| compound | method | mean atomic volume [A^3/atom] |
|---|---|---|
| chalcopyrite CuBSe2 | r²SCAN+rVV10 | 16.7 |